First-principles data

substitutional nitrogen on the oxygen site with additional hydrogen in the vicinity of the amorphous Al₂O₃/bixbyite In₂O₃(001) interface, in bixbyite In₂O₃, 7.2 Å from interface 1
functional: r2SCAN
remark: one site in one model; a lower electronic state wasn't relaxed; the defect moves or rebonds away from this site; an unsure charge correction; the passivant doesn't stay bonded at the defect; includes a wider rearrangement of the stack; its depth differs with its charge; not checked against measurements
binding energy (positive if bound) relative to interstitial H 7.3 Å into the bixbyite In2O3 (Fermi level at the VBM of bixbyite In2O3): -0.27 eV